Calculated properties

At the PBEsol level, K2TeOF4 in Cmcm, #63 (remark: doubtful) shows a hole mass (harmonic mean over directions) of 6.471 m_e.